Crystal & Method & Remark & Log10 of the desorption rate constant in s⁻¹ (200 °C) & Log10 of the desorption rate constant in s⁻¹ (300 °C) & Log10 of the desorption rate constant in s⁻¹ (400 °C) \\
\hline
adsorbed H2 on Ru(0001) & detailed balance with unit sticking on optB88-vdW//rev-vdW-DF2 & the same calculation in rev-vdW-DF2 missed its lab check on binding energies & 9.9 & 10.6 & 11.1 \\